Computed values

compound & case & functional & remark & result \\
\hline
unsupported (-111) nanosheet comprising 6 cationic layers of m-Hf0.5Zr0.5O2 (P21/c) & Hf and Zr in alternate planes, bare, doped with 1 Ti for Hf per 44 Å² cell, dopants in the outermost cation layer & r2SCAN on r2SCAN+rVV10 geometries & not checked against measurements & solution energy (taking up rutile TiO2 and giving off monoclinic HfO2) 0.076 eV per Ti; change on doping in the vacuum-level step (face near the dopants minus far face) 0.18 eV \\
unsupported (-111) nanosheet comprising 6 cationic layers of m-HfO2 (P21/c) & bare, doped with 1 Ti for Hf per 44 Å² cell, dopants in the middle layers & r2SCAN+rVV10 & not checked against measurements & solution energy (taking up rutile TiO2 and giving off monoclinic HfO2) 0.326 eV per Ti; magnitude of the change on doping in the vacuum-level step 0.10 eV \\